First-principles data

Crystal & Symmetry & Theory & Result \\
\hline
trigonal Rb3Cu2CdCl9 & No. 164 & r2SCAN+rVV10 & first-neighbor distance r(Cu–Cl) 2.41 Å; first-neighbor distance r(Cd–Cl) 2.58 Å; first-neighbor distance r(Rb–Cl) 3.46 Å \\
monoclinic Ir2Ga & No. 12 & r2SCAN & first-neighbor distance r(Ir–Ga) 2.55 Å \\
Y2CrCoSi2C & Cm & r2SCAN & first-neighbor distance r(Cr–C) 1.81 Å; first-neighbor distance r(Co–C) 1.84 Å; first-neighbor distance r(Co–Si) 2.30 Å; first-neighbor distance r(Y–C) 2.57 Å \\
hexagonal Zr3Rh2Sn3 & No. 189 & r2SCAN & first-neighbor distance r(Rh–Sn) 2.84 Å; first-neighbor distance r(Zr–Rh) 2.84 Å \\
HfZr3Pd4 & Pm & r2SCAN & first-neighbor distance r(Zr–Pd) 2.76 Å; first-neighbor distance r(Hf–Pd) 2.79 Å \\
orthorhombic NiMnPdS4 & No. 74 & r2SCAN & first-neighbor distance r(Ni–S) 2.28 Å; first-neighbor distance r(Pd–S) 2.32 Å; first-neighbor distance r(Mn–S) 2.33 Å \\
monoclinic Sr3LaPt2 & No. 12 & r2SCAN & first-neighbor distance r(La–Pt) 2.88 Å; first-neighbor distance r(Sr–Pt) 3.10 Å \\
tetragonal Au2Zn4Sn & No. 136 & r2SCAN & first-neighbor distance r(Au–Zn) 2.61 Å; first-neighbor distance r(Au–Sn) 3.02 Å \\